Calculated properties

formula & symmetry & system & functional & remark & result \\
\hline
non-crystalline Ga-Zn oxide of metal composition Ga:Zn = 5:1 & - & Ga atom (with a share of the trapped electrons; neighbours O at 1.85, 1.97 and 2.01 Å; nearest metal Ga at 2.58 Å; 1.45 Å from the defect) at an O vacancy (charge 0; the missing O was bonded to 3 Ga; nearest metals Ga at 1.4 Å, Ga at 1.5 Å, Ga at 2.1 Å, Ga at 3.2 Å and Ga at 3.3 Å) & HSE06 ΔSCF on r²SCAN geometries & not checked against measurements; a learned potential made the glass & Ga 2p binding energy relative to the average for gallium in the defect-free film -0.23 eV \\
low-density amorphous InGaZnO$_{4}$ (5.53 g/cm³) & - & nearest metal to an H on metal at an O vacancy holding one H (charge +1) & r²SCAN ΔSCF & not checked against measurements; a learned potential made the glass; without the cell's charged background, about 0.2 eV higher per unit of positive charge; some sites include a lasting rearrangement of the glass & mean shift in Ga 2p core-electron binding energy (ΔCEBE) across 14 sites where the atom is gallium, measured from that element's average in the defect-free film 0.20 eV; minimum Ga 2p core-level shift (CLS) across 14 Ga sites, referenced to the mean Ga binding energy in the defect-free film -0.35 eV; Ga 2p core-level binding energy shift relative to the Ga average in the defect-free film (maximum over 14 sites where the atom is Ga) 0.86 eV; site-averaged gallium 2p core-electron binding energy shift (ΔCEBE) for the 11 sites bonded to 3 oxygen and 1 hydrogen atoms, relative to the gallium mean in the defect-free film 0.22 eV; site-averaged gallium 2p core-electron binding energy shift (ΔCEBE) for the 3 sites bonded to 4 oxygen and 1 hydrogen atoms, relative to the gallium mean in the defect-free film 0.15 eV; mean shift in Zn 2p core-electron binding energy (ΔCEBE) across 4 sites where the atom is zinc, measured from that element's average in the defect-free film 0.62 eV \\
amorphous Ga-Zn oxide (Ga:Zn = 1:1) & - & Ga atom (neighbours O at 1.83, 1.83, 1.84 and 1.87 Å; nearest metal Zn at 3.10 Å; 2.27 Å from the defect) at interstitial H (charge +1; as a hydroxyl; nearest metals Ga at 2.3 Å, Zn at 2.3 Å, Ga at 2.4 Å, Ga at 2.6 Å and Zn at 2.8 Å) & HSE06 ΔSCF on r²SCAN geometries & not checked against measurements; a learned potential made the glass; without the cell's charged background, about 0.2 eV higher per unit of positive charge & Ga 2p binding energy relative to the average for gallium in the defect-free film 0.58 eV \\
a-In–Ga–Zn–O with cation ratio In:Ga:Zn = 1:3:2 & - & Ga atom (with a share of the trapped electrons; neighbours O at 1.88, 1.91 and 1.91 Å; nearest metal In at 2.60 Å; 4.47 Å from the defect) at interstitial H (charge -1; as a hydroxyl; nearest metals Zn at 2.4 Å, In at 2.7 Å, Ga at 2.7 Å, Zn at 2.7 Å and In at 2.8 Å) & LAK ΔSCF on r²SCAN geometries & not checked against measurements; a learned potential made the glass; metals trap two of the electrons, and in HSE06 such forms are almost never as stable as charge +1; includes a lasting rearrangement of the glass; without the cell's charged background, about 0.2 eV higher per unit of positive charge & Ga 2p binding energy relative to the average for gallium in the defect-free film -0.76 eV \\
amorphous In-Ga-Zn oxide (In:Ga:Zn = 4:2:3) & - & Ga atom (neighbours O at 1.80, 1.83 and 1.94 Å; H at 1.58 Å; nearest metal Zn at 2.93 Å; 1.58 Å from the defect) at an O vacancy holding two H (charge +2; as one H on metal and a hydroxyl; the missing O was bonded to 1 In, 1 Ga and 2 Zn; nearest metals Ga at 1.8 Å, Zn at 2.1 Å, In at 2.5 Å, Zn at 2.9 Å and Zn at 3.5 Å) & HSE06 ΔSCF on r²SCAN geometries & not checked against measurements; a learned potential made the glass; without the cell's charged background, about 0.2 eV higher per unit of positive charge & Ga 2p binding energy relative to the average for gallium in the defect-free film 0.43 eV \\
amorphous Ga-Zn oxide (Ga:Zn = 1:2) & - & Ga atom (neighbours O at 1.84, 1.87 and 1.93 Å; H at 1.55 Å; nearest metal Zn at 3.15 Å; 1.55 Å from the defect) at an O vacancy holding one H (charge -1; as H on metal; the missing O was bonded to 2 Ga and 2 Zn; nearest metals Ga at 1.8 Å, Zn at 2.6 Å, Zn at 2.8 Å, Zn at 3.3 Å and Zn at 3.4 Å) & LAK ΔSCF on r²SCAN geometries & not checked against measurements; a learned potential made the glass; metals trap two of the electrons, and in HSE06 such forms are almost never as stable as charge +1; includes a lasting rearrangement of the glass; without the cell's charged background, about 0.2 eV higher per unit of positive charge & Ga 2p binding energy relative to the average for gallium in the defect-free film 0.09 eV \\
amorphous Ga$_{2}$O$_{3}$ & - & Ga atom (with a share of the trapped electrons; neighbours O at 1.84, 1.89 and 1.93 Å; nearest metal Ga at 2.49 Å; 1.61 Å from the defect) at an O vacancy (charge 0; the missing O was bonded to 3 Ga; nearest metals Ga at 1.6 Å, Ga at 1.6 Å, Ga at 3.0 Å, Ga at 3.1 Å and Ga at 3.8 Å) & LAK ΔSCF on r²SCAN geometries & not checked against measurements; a learned potential made the glass & Ga 2p binding energy relative to the average for gallium in the defect-free film -0.43 eV \\
SiO$_{2}$ on polar GaN surfaces & - & Ga atom (bonded to 1 H at 1.82 Å and 4 N at 1.97 to 2.02 Å; bonded to the added H; 5.8 Å into the GaN from the interface at the Ga face (0001) of GaN) at interstitial H (charge -1; 5.2 Å into the GaN from the interface at the Ga face (0001) of GaN) in a stack & HSE06 ΔSCF & atoms' shifts narrowly missed their lab check; one small model of the interface & Ga 2p XPS chemical shift relative to the average binding energy inside defect-free GaN -0.69 eV \\
a-In–Ga–Zn–O with cation ratio In:Ga:Zn = 1:3:6 & - & Ga atom (neighbours O at 1.79, 1.83, 1.84 and 1.91 Å; nearest metal Ga at 3.03 Å), quenched sample no. 3, free of defects & HSE06 ΔSCF on r²SCAN geometries & not checked against measurements; a learned potential made the glass & Ga 2p binding energy relative to the average for gallium in the defect-free film -0.12 eV \\
a-In–Ga–Zn–O with cation ratio In:Ga:Zn = 1:4:1 & - & Ga atom (with a share of the trapped electrons; neighbours O at 1.85, 1.85 and 1.97 Å; nearest metal Ga at 2.51 Å; 1.62 Å from the defect) at an O vacancy (charge 0; the missing O was bonded to 3 Ga; nearest metals Ga at 1.4 Å, Ga at 1.6 Å, Ga at 2.1 Å, Ga at 2.8 Å and Ga at 3.4 Å) & r²SCAN ΔSCF & not checked against measurements; a learned potential made the glass & Ga 2p binding energy relative to the average for gallium in the defect-free film -0.94 eV \\
CuAu-I ordered In$_{0.5}$Ga$_{0.5}$As & P$\bar{4}$m2 & arsenic–indium divacancy, In and Ga in alternate (001) planes (the real alloy is mostly random), charge 0, atom: Ga with 3 As at 2.40 to 2.42 Å, 3.1 Å from the defect & r²SCAN ΔSCF & such values missed their lab check, which had only other elements; one k-point can split like atoms by about 0.3 eV & Ga 2p XPS chemical shift relative to the defect-free host 0.45 eV; initial-state contribution to the Ga 2p core-level shift relative to the perfect crystal 0.56 eV; final-state term of the Ga 2p CLS (referenced to the defect-free bulk) -0.11 eV \\
non-crystalline In-Ga oxide of metal composition In:Ga = 1:5 & - & Ga atom (with a share of the trapped electrons; neighbours O at 1.85, 1.90, 2.04 and 2.31 Å; nearest metal Ga at 2.46 Å; 1.59 Å from the defect) at an O vacancy (charge 0; the missing O was bonded to 3 Ga; nearest metals Ga at 1.5 Å, Ga at 1.6 Å, Ga at 2.2 Å, Ga at 3.5 Å and Ga at 3.9 Å) & HSE06 ΔSCF on r²SCAN geometries & not checked against measurements; a learned potential made the glass & Ga 2p binding energy relative to the average for gallium in the defect-free film -0.64 eV \\
SiO$_{2}$ on polar Al$_{0.25}$Ga$_{0.75}$N surfaces & - & Ga atom (bonded to 1 O at 1.83 Å and 3 N at 1.99 to 2.01 Å; 0.5 Å into the Al0.25Ga0.75N from the interface at the metal face (0001) of Al0.25Ga0.75N) in a stack & PBEsol ΔSCF on HSE06 geometries & atoms' shifts narrowly missed their lab check; one small model of the interface & E$_{B}$ − ⟨E$_{B}$⟩ for Ga 2p (average taken inside the Al$_{0.25}$Ga$_{0.75}$N) 0.21 eV; initial-state Ga 2p binding-energy shift with respect to the average line position in the Al$_{0.25}$Ga$_{0.75}$N interior -0.16 eV; final-state screening component of the Ga 2p XPS shift from the mean line in the bulk-like region of the Al$_{0.25}$Ga$_{0.75}$N 0.37 eV \\
non-crystalline In-Ga oxide of metal composition In:Ga = 1:1 & - & Ga atom (neighbours O at 1.79, 1.83, 1.92, 1.99 and 2.12 Å; nearest metal Ga at 2.88 Å; 2.44 Å from the defect) at interstitial H (charge +1; as a hydroxyl; nearest metals Ga at 2.4 Å, In at 2.6 Å, Ga at 2.9 Å, In at 3.0 Å and In at 3.2 Å) & r²SCAN ΔSCF & not checked against measurements; a learned potential made the glass; without the cell's charged background, about 0.2 eV higher per unit of positive charge & Ga 2p binding energy relative to the average for gallium in the defect-free film 0.14 eV \\
a-In–Ga–Zn–O with cation ratio In:Ga:Zn = 5:1:6 & - & Ga atom (with a share of the trapped electrons; neighbours O at 1.82, 1.91, 2.02 and 2.03 Å; nearest metal In at 2.85 Å; 1.67 Å from the defect) at an O vacancy (charge 0; the missing O was bonded to 1 In, 1 Ga and 2 Zn; nearest metals Ga at 1.7 Å, In at 1.8 Å, Zn at 1.9 Å, Zn at 2.8 Å and Zn at 2.9 Å) & LAK ΔSCF on r²SCAN geometries & not checked against measurements; a learned potential made the glass & Ga 2p binding energy relative to the average for gallium in the defect-free film -0.44 eV \\
Al$_{2}$O$_{3}$ film on a cation-terminated (001) In$_{0.5}$Ga$_{0.5}$As substrate & - & Ga atom (bonded to 3 As at 2.39 to 2.42 Å; 3.1 Å from the defect's centre; 6.1 Å into the In0.5Ga0.5As from the interface) at an As vacancy (charge +1; 7.9 Å into the In0.5Ga0.5As from the interface) in a stack & PBEsol ΔSCF on HSE06 geometries & atoms' shifts narrowly missed their lab check; one small model of the interface; the alloy is an ordered stand-in & Ga 2p core-level shift (CLS) referenced to the same atom in the defect-free cell 0.55 eV; initial-state contribution to the Ga 2p core-level shift relative to the same atom without the defect 0.62 eV; final-state relaxation contribution to the Ga 2p BE shift vs. the same atom with no defect -0.07 eV \\
a-In–Ga–Zn–O with cation ratio In:Ga:Zn = 2:1:2 & - & Ga atom (with a share of the trapped electrons; neighbours O at 1.88, 1.90 and 1.92 Å; nearest metal In at 2.59 Å; 2.57 Å from the defect) at an O vacancy holding one H (charge -1; as H on metal; the missing O was bonded to 2 Ga and 1 Zn; nearest metals Zn at 1.7 Å, Ga at 1.8 Å, Ga at 2.6 Å, Zn at 2.9 Å and In at 3.2 Å) & r²SCAN ΔSCF & not checked against measurements; a learned potential made the glass; it may ionize in a larger cell; metals trap two of the electrons, and in HSE06 such forms are almost never as stable as charge +1; includes a lasting rearrangement of the glass; without the cell's charged background, about 0.2 eV higher per unit of positive charge & Ga 2p binding energy relative to the average for gallium in the defect-free film -0.42 eV \\
diamond cubic Si & Fd-3m & Ga on Si's site next to interstitial C, charge -1, atom: Ga with 4 Si at 2.40 to 2.60 Å, part of the defect & PBEsol ΔSCF on r²SCAN geometries & such values missed their lab check, which had only other elements; one k-point can split like atoms by about 0.3 eV & Ga 2p binding energy minus that of gallium substituting for silicon in charge state -1 0.42 eV \\
a-In–Ga–Zn–O with cation ratio In:Ga:Zn = 1:1:4 & - & Ga atom (with a share of the trapped electrons; neighbours O at 1.86, 1.89 and 1.90 Å; nearest metal Zn at 2.66 Å; 1.41 Å from the defect) at an O vacancy (charge 0; the missing O was bonded to 2 Ga and 1 Zn; nearest metals Ga at 1.4 Å, Ga at 1.6 Å, Zn at 1.7 Å, Ga at 3.1 Å and Ga at 3.5 Å) & HSE06 ΔSCF on r²SCAN geometries & not checked against measurements; a learned potential made the glass & Ga 2p binding energy relative to the average for gallium in the defect-free film -0.30 eV \\
amorphous In-Ga-Zn oxide (In:Ga:Zn = 3:1:2) & - & Ga atom (neighbours O at 1.81, 1.87, 1.87 and 1.91 Å; nearest metal Zn at 2.99 Å), defect-free, quenched sample 7 & HSE06 ΔSCF on r²SCAN geometries & not checked against measurements; a learned potential made the glass & Ga 2p binding energy relative to the average for gallium in the defect-free film 0.30 eV \\
wurtzite ZnO & P63mc & Ga on Zn's site next to Mg on Zn's site, charge +1, atom: Ga with 4 O at 1.87 to 1.88 Å, part of the defect & r²SCAN ΔSCF & such values missed their lab check, which had only other elements & Ga 2p binding energy minus that of gallium substituting for zinc in charge state +1 0.01 eV; initial-state Ga 2p binding-energy shift with respect to the Ga_Zn defect with charge +1 0.00 eV; final-state contribution to the Ga 2p core-level shift relative to Ga on the Zn site in charge state +1 0.01 eV \\
GaN & - & S incorporated on the N sublattice, charge +1, atom: Ga with 3 N at 1.91 Å and 1 S at 2.25 Å, 2.3 Å from the defect & HSE06 ΔSCF on r²SCAN geometries & such values missed their lab check, which had only other elements & Ga 2p XPS chemical shift relative to the defect-free host 0.75 eV \\
a-SiO$_{2}$ on a-InGaZnO$_{4}$ (model 2) & - & Ga atom (bonded to 5 O at 1.83 to 2.06 Å; 4.8 Å into the amorphous InGaZnO4 from the interface) in a stack & r²SCAN ΔSCF on HSE06 geometries & atoms' shifts narrowly missed their lab check; one small model of the interface & Ga 2p CLS vs. mean BE inside a-InGaZnO$_{4}$ 0.18 eV \\
a-In–Ga–Zn–O with cation ratio In:Ga:Zn = 1:2:1 & - & Ga atom (with a share of the trapped electrons; neighbours O at 1.85, 1.87 and 1.95 Å; nearest metal In at 2.56 Å; 1.63 Å from the defect) at an O vacancy (charge 0; the missing O was bonded to 1 In, 2 Ga and 1 Zn; nearest metals Ga at 1.6 Å, In at 1.7 Å, Ga at 2.1 Å, Zn at 2.5 Å and Zn at 3.6 Å) & HSE06 ΔSCF on r²SCAN geometries & not checked against measurements; a learned potential made the glass & Ga 2p binding energy relative to the average for gallium in the defect-free film -0.78 eV \\